compound; space group; system; method; result
triclinic Cr12Fe3S20; P-1; -; DFT-r2SCAN; "NN Cr–S separation 2.34 Å; NN Fe–S separation 2.43 Å"
FrAl(NH2)4; P4/n; -; r2SCAN+rVV10; "electron DOS effective mass 0.37 m₀; effective DOS Nc (T = 300 K) 5.6e+18 per cm³; energy separation between the two lowest conduction bands 1.35 eV; hole effective mass mp* 7.1 m₀; hole density-of-states effective mass 12 m₀; valence-band effective DOS at 300 K 1e+21 per cm³"
rhombohedral Cu2NiPdSc4; R-3m; -; DFT-r2SCAN; "Drude plasma frequency 5.42 eV; √⟨v_F²⟩ 5.22 ×10⁵ m/s; ρ0λ product 9.07 ×10⁻¹⁶ Ω m²; smallest intraband plasma frequency 5.34 eV; ωp,max 5.47 eV; resistivity scaling figure of merit ρλ for the best axis 8.93 ×10⁻¹⁶ Ω m²"
triclinic C13H10ClNO3S; P-1; -; r2SCAN with spin–orbit coupling; SOC-corrected r2SCAN band gap 3.81 eV
monoclinic CoIr; C2/m; -; DFT-r2SCAN; mean imaginary part of the interband dielectric function from 800 to 2500 nm 47
Pd4AgTe; P21/m; -; DFT-r2SCAN; "Pd 4d orbital occupancy per atom 9.4; occupied Pd 4d band centre relative to EF -2.56 eV; Ag 4d orbital occupancy per atom 9.9; occupied Ag 4d band centre relative to EF -4.24 eV; Te 5s orbital occupancy per atom 1.7; occupied Te 5s band centre relative to EF -12.48 eV"
monoclinic Cu2Mg2(PO4)2(OH)2·5H2O; C2/c; -; DFT-HSE06; calculated direct band gap 4.36 eV
cubic EuNi2; Fd-3m; -; DFT-r2SCAN; "mean Bader charge on europium atoms 1.08 e; mean Bader charge on nickel atoms -0.54 e"
orthorhombic Cs3O4; Fdd2; -; DFT-HSE06; calculated electronic band gap 0.3 eV
monoclinic GePtSe; P2_1/c; -; DFT-r2SCAN; "imaginary dielectric function ε2 (interband only) at 3 eV 22; imaginary dielectric function ε2 (interband only) at 5 eV 9.3"
hexagonal Ga4LaPt6; P-6m2; -; DFT-r2SCAN; average volume per atom 17 Å^3/atom
orthorhombic Cu2Ga3Mg3; Cmcm; -; DFT-r2SCAN; "Cu 3d orbital occupancy per atom 9.7; occupied Cu 3d band centre relative to EF -3.68 eV; Ga 4s orbital occupancy per atom 1.5; occupied Ga 4s band centre relative to EF -6.48 eV; Ga 4p orbital occupancy per atom 3.0; occupied Ga 4p band centre relative to EF -2.99 eV"
tetragonal ordered IrIn0.5Ga0.5; P4/mmm; -; DFT-r2SCAN; "ε1 at 633 nm 0.91; absorptive part ε2 of the complex permittivity for 633 nm light 12"
tetragonal Rh4RuSc5; P4/mmm; -; DFT-r2SCAN; "unscreened Drude plasma frequency ħω_p 4.33 eV; smallest eigenvalue of the unscreened plasma frequency tensor 4.20 eV; lowest-energy plasmon 10.87 eV; plasmonic figure of merit −ε′/ε″ at 633 nm 0.52; opaque-surface solar absorptance α_sol 40 %; luminous transmittance T_lum for a 10 nm thin film 44 %"
Ba6AgAu5; Immm; -; DFT-r2SCAN; "Bader volume averaged over Ba sites 27.8 Å3; Bader volume averaged over Ag sites 34.6 Å3; Bader volume averaged over Au sites 36.7 Å3"
trigonal H2Np2PSe; P-3m1; -; DFT-r2SCAN; heat of formation -1.2 eV atom⁻¹
La2AuAlTe5; Cmc21; -; r2SCAN+rVV10; average volume per atom 31 Å^3/atom
ScWMo; Imma; -; DFT-r2SCAN; "mean Bader charge on scandium atoms 1.53 e; mean Bader charge on tungsten atoms -0.89 e; mean Bader charge on molybdenum atoms -0.64 e"
cubic AlCoIrSc; F-43m; -; DFT-r2SCAN; DOS at the Fermi level 0.10 per eV per atom
orthorhombic BaCs2NpO5; Immm; -; r2SCAN+U; "NN Np–O separation 2.03 Å; NN Ba–O separation 3.02 Å; NN Cs–O separation 3.04 Å"
rhombohedral F6K4Na; R-3c; -; DFT-r2SCAN; F 2p partial density of states at the Fermi level per eV per F atom 1.67
tetragonal F6KSb; P4_2/mcm; 121Sb Mössbauer effect; DFT-r2SCAN; "Sb isomer shift relative to InSb 10.13 mm/s; Mössbauer quadrupole coupling of antimony 0.49 mm/s; Vzz(Sb) -1.12 ×10²¹ V/m²; quadrupole asymmetry parameter for antimony 0.34"
Fe2OsBr8; C2/m; -; r2SCAN+U+rVV10; "energy above the ground-state hull 103 meV per atom; ρ_calc 4.87 g/cc; DFT+SOC formation energy -0.455 eV atom⁻¹"
tetragonal Pt6SnZn; P4/mmm; -; DFT-r2SCAN; "Sn 5p orbital occupancy per atom 2.5; occupied Sn 5p band centre relative to EF -5.17 eV"